DFT results

According to r2SCAN-D4//ωB97X-D3(BJ), the loss of H⁻ from CHBr on gas-phase electron attachment to leave neutral CBr (remark: not checked against measurements; a ground state's spin is unsure) has a thermodynamic threshold (T = 0 K) of 2.74 eV. At the ωB97M-V//ωB97X-D3(BJ) level, the gas-phase dissociative ionization e⁻ + Fe(CO)3(NCMe) → Fe(CO)2(NCMe)⁺ + CO + 2 e⁻ (NCMe: acetonitrile) (remark: not checked against measurements; far from the other functionals) shows a thermodynamic threshold (T = 0 K) of 6.81 eV. At the ωB97M-V//ωB97X-D3(BJ) level, the gas-phase electron-impact dissociative ionization NbO(NH2)2 + e⁻ → O⁺ + Nb(NH2)2 + 2e⁻ (remark: not checked against measurements) shows a thermodynamic threshold (T = 0 K) of 21.52 eV. According to r2SCAN-D4//ωB97X-D3(BJ), the gas-phase ion-pair formation e⁻ + TaCl4(OSiMe3) → TaCl3(OSiMe3)⁺ + Cl⁻ + e⁻ (remark: not checked against measurements) has a thermodynamic threshold (T = 0 K) of 6.54 eV.